First-principles data

isolated neutral Mo–I diatomic system, lowest electronic state identified by scalar-relativistic r²SCAN -> HOMO eigenvalue at an interatomic distance of 0.8 Å -3.18 eV, HOMO eigenvalue at an interatomic distance of 0.9 Å -4.11 eV, HOMO eigenvalue at an interatomic distance of 1 Å -4.55 eV, HOMO eigenvalue at an interatomic distance of 1.1 Å -4.57 eV, HOMO eigenvalue at an interatomic distance of 1.2 Å -4.29 eV, HOMO eigenvalue at an interatomic distance of 1.3 Å -4.05 eV
single gas-phase pair of neutral Co atoms, lowest electronic state identified by scalar-relativistic r²SCAN -> HOMO eigenvalue at an interatomic distance of 0.25 Å -6.53 eV, HOMO eigenvalue at an interatomic distance of 0.3 Å -4.40 eV, HOMO eigenvalue at an interatomic distance of 0.35 Å -2.22 eV, HOMO eigenvalue at an interatomic distance of 0.4 Å -4.71 eV, HOMO eigenvalue at an interatomic distance of 0.45 Å -5.02 eV, HOMO eigenvalue at an interatomic distance of 0.5 Å -5.01 eV
isolated neutral Sn–La diatomic system, lowest electronic state identified by scalar-relativistic r²SCAN -> HOMO eigenvalue at an interatomic distance of 2.4 Å -3.57 eV, HOMO eigenvalue at an interatomic distance of 2.6 Å -3.39 eV
isolated neutral N–Nb diatomic system, lowest electronic state identified by scalar-relativistic r²SCAN -> HOMO eigenvalue at an interatomic distance of 0.45 Å -3.82 eV, HOMO eigenvalue at an interatomic distance of 0.5 Å -3.59 eV, HOMO eigenvalue at an interatomic distance of 0.6 Å -3.41 eV, HOMO eigenvalue at an interatomic distance of 0.7 Å -2.43 eV, HOMO eigenvalue at an interatomic distance of 0.8 Å -2.95 eV, HOMO eigenvalue at an interatomic distance of 0.9 Å -2.29 eV
isolated neutral Br–Rh diatomic system, lowest electronic state identified by scalar-relativistic r²SCAN -> HOMO eigenvalue at an interatomic distance of 0.9 Å -5.95 eV, HOMO eigenvalue at an interatomic distance of 1 Å -5.16 eV, HOMO eigenvalue at an interatomic distance of 1.1 Å -4.75 eV, HOMO eigenvalue at an interatomic distance of 1.2 Å -5.19 eV, HOMO eigenvalue at an interatomic distance of 1.3 Å -5.40 eV, HOMO eigenvalue at an interatomic distance of 1.4 Å -5.48 eV
isolated neutral W–Tl diatomic system, lowest electronic state identified by scalar-relativistic r²SCAN -> HOMO eigenvalue at an interatomic distance of 1.6 Å -4.25 eV, HOMO eigenvalue at an interatomic distance of 1.8 Å -4.12 eV, HOMO eigenvalue at an interatomic distance of 2 Å -3.87 eV, HOMO eigenvalue at an interatomic distance of 2.2 Å -3.61 eV, HOMO eigenvalue at an interatomic distance of 2.4 Å -4.02 eV, HOMO eigenvalue at an interatomic distance of 2.6 Å -4.02 eV
an isolated pair of neutral P and Sn atoms, lowest electronic state found by scalar-relativistic r²SCAN -> HOMO eigenvalue at an interatomic distance of 1.2 Å -4.21 eV, HOMO eigenvalue at an interatomic distance of 1.3 Å -4.53 eV, HOMO eigenvalue at an interatomic distance of 1.4 Å -4.91 eV, HOMO eigenvalue at an interatomic distance of 1.5 Å -5.30 eV, HOMO eigenvalue at an interatomic distance of 1.6 Å -5.67 eV, HOMO eigenvalue at an interatomic distance of 1.8 Å -6.24 eV
isolated neutral Si–Mo diatomic system, lowest electronic state identified by scalar-relativistic r²SCAN -> HOMO eigenvalue at an interatomic distance of 1.8 Å -4.62 eV, HOMO eigenvalue at an interatomic distance of 2 Å -4.85 eV, HOMO eigenvalue at an interatomic distance of 2.2 Å -4.80 eV